Simulation summary

crystal	symmetry	theory	remark	result
Hf2TiTe3H6	Cm, #8	DFT-LDA	doubtful: it includes the strain energy of another functional's geometry	E_form -0.63 eV/atom
As2GaN3	P3m1, #156	HSE06 hybrid DFT	doubtful: it relaxed to a cell whose proportions differ from the given one's by over 8%	theoretical band gap 1.02 eV